DFT results

Crystal & Symmetry & Functional & Shear modulus (Hill average) [GPa] & Young's modulus (Hill average) [GPa] & Elastic constant C11 [GPa] & Elastic constant C12 [GPa] & Elastic constant C13 [GPa] \\
\hline
ZrHfO4 & P-4m2 & PBEsol & 70.04 & 187.7 & 379.3 & 232.1 & 68.97 \\